Simulation summary

Crystal; Symmetry; System; Method; Remark; Result
missing O atom with H added, near the boundary of amorphous La2O3 on amorphous SiO2; -; 0.5 Å into the amorphous La2O3 from interface 1; HSE06; "one site in one model; includes a wider rearrangement of the stack; not checked against measurements"; "binding energy (positive if bound) relative to a free H atom (charge 0 before and after) 1.69 eV; binding energy (positive if bound) relative to a free H atom (Fermi level at the CBM of amorphous La2O3) 3.36 eV"
bixbyite yttrium(III) oxide; -; defect pair of Zr replacing Y and F replacing O, charge -1, spin 1/2, on the Y site with 6 O at a mean 2.28 Å, about C1 symmetry, nucleus: O with 4 Y at 2.22 to 2.30 Å, 4.07 Å from the atom with the most spin; HSE06; -; "isotropic ¹⁷O hyperfine coupling a -17.2 MHz; axial ¹⁷O hyperfine coupling b (A∥ = a + 2b) -3.75 MHz; quadrupole coupling eQVzz/h of ¹⁷O 0.91 MHz; field-gradient asymmetry η 0.81; net spin on the atom (in its Voronoi cell) 0.070 electrons; net s spin on the atom (in its PAW sphere) 0.002 electrons"
the reaction CH3OH* → CH2OH* + H* on Ru(10-15) precovered with 1.8 (EtCp) per nm²; -; 1.69 nm² cell; optB88-vdW//rev-vdW-DF2; the same calculation in rev-vdW-DF2 missed its lab check on clean surfaces' barriers; "activation barrier from the adsorbed reactant 0.64 eV; reverse activation barrier from the separately adsorbed products 0.91 eV"
outward diffusion of N at the Mo(111) surface; -; the most weakly bound atom of an adsorbed layer of 9.7 N atoms/nm² (5 per cell), with the others left on the surface, from its most stable site 2.15 to 4.3 Å deep to that up to 2.15 Å deep; RPBE + harmonic transition-state theory on rescaled rev-vdW-DF2 geometries and vibrations; "not checked against measurements; the layer reconstructs the surface, and other reconstructions may be lower; a whole plane shifted sideways, so it may depend on the slab's size; the saddle leads to a state with another adatom moved"; "log10 of the rate constant in s⁻¹ (200 °C) 4.5; log10 of the rate constant in s⁻¹ (300 °C) 6.0; log10 of the rate constant in s⁻¹ (400 °C) 7.0"
Lu-doped In2O3 (Ia-3, 4.8×10²⁰ cm⁻³, 1.56% of In sites substituted); -; periodic array of neutral dopants, site beside 6 O, at the undoped r2SCAN lattice, site symmetry 2, no spin-orbit coupling; TASK on r2SCAN geometries; "the same calculation in HSE06 missed its lab check; another form is close in energy, and other methods may prefer it"; calculated change in the band gap on doping (between the host-like band edges) 0.048 eV
trimolybdenum silicide; Pm-3n, #223; vacancy-mediated migration of Co, on Mo's site, paired with a vacancy of Mo, rich limits set by the pure elements or spontaneous vacancies, ignoring other compounds; RPBE on r2SCAN geometries; "the same calculation in r2SCAN missed its lab check; an upper bound; diffusion in real samples may be far faster"; "activation energy of diffusion with equilibrium vacancies (Mo-rich) 3.74 eV; activation energy of diffusion with equilibrium vacancies (Si-rich) 3.34 eV"
Si-H scission in the SiGe cluster model SiH2(GeH3)-H by HF in the presence of H3O⁺ in water; -; 3 further explicit waters, etchant at 1 mol/L, its parts already together, direct path with no adduct; ωB97M-V/SMD//B3LYP-D4; this method missed its lab check; "gas-phase electronic part of the Gibbs energy barrier at 25 °C 55.7 kJ/mol; continuum solvation part of the Gibbs energy barrier at 25 °C -10.7 kJ/mol; zero-point part of the Gibbs energy barrier at 25 °C 3.5 kJ/mol; thermal enthalpy part of the Gibbs energy barrier at 25 °C 0.1 kJ/mol; entropic (-TΔS) part of the Gibbs energy barrier at 25 °C 49.4 kJ/mol"
conversion of the ring species cyclo[CH2CH2CH2CH2CH2CH2CH2CH2]* to cyclo[CH2CH2CH2CH2CH2CH2CH2CH]* with release of H* onto Rh(100); -; -; rev-vdW-DF2; -; "C-H distance in the transition state (breaking bond) 1.63 Å; magnitude of the transition state's imaginary frequency (rigid slab) 580 cm-1; net Bader charge on the adsorbate in the transition state -0.02 e; zero-point correction to the forward barrier -0.20 eV"
C; Fd-3m; Li on C's site, charge 0, spin 3/2, about C3v symmetry, nucleus: C with 4 C at 1.53 to 1.55 Å, 4.52 Å from the atom with the most spin, mean of 6 alike; r2SCAN on HSE06 geometries; -; net spin on the atom (in its Voronoi cell) 0.038 electrons
a Ga vacancy near the interface of SiO2 on the polar faces of GaN; -; 6.0 Å into the GaN from interface 1, the Ga face, (0001), of GaN against SiO2, at a site bonded to 4 N; HSE06; "one site in one model; not converged with the cell's size; an unsure charge correction; this method missed its lab check"; "vertical level above valence band of GaN (charge -2 to -3) 2.86 eV; relaxation energy after the vertical transition (charge -2 to -3) 0.69 eV; vertical level above valence band of GaN (charge -3 to -2) 1.63 eV; relaxation energy after the vertical transition (charge -3 to -2) 0.54 eV; mass-weighted displacement ΔQ between the charge states (-2/-3) 1.9 amu^½ Å"
the second transition state in the aqueous cleavage of the Si-O bond of SiF3-OSiH3 (a cluster model of SiO2) by HF; -; "4 further explicit waters, etchant at 1 mol/L, associative path; at this point: Si-O forms"; ωB97M-V/SMD//B3LYP-D4; -; "Si-O Wiberg bond order (bond to the leaving group) 0.62; intrinsic atomic orbital charge on the central Si 2.03 e; intrinsic atomic orbital charge on the leaving O -0.99 e; Si-O Wiberg bond order (forming bond) 0.06"
beta-Ga2O3; C2/m; Pb on Ga's site, charge 0, spin 1/2, on the Ga site with 6 O at a mean 2.00 Å, about Cs symmetry, nucleus: Ga with 6 O at 1.92 to 2.08 Å, 6.13 Å from the atom with the most spin, mean of 2 alike; r2SCAN on HSE06 geometries; this charge is never the stable one; "quadrupole coupling eQVzz/h of ⁶⁹Ga 8.35 MHz; net spin on the atom (in its Voronoi cell) 0.001 electrons"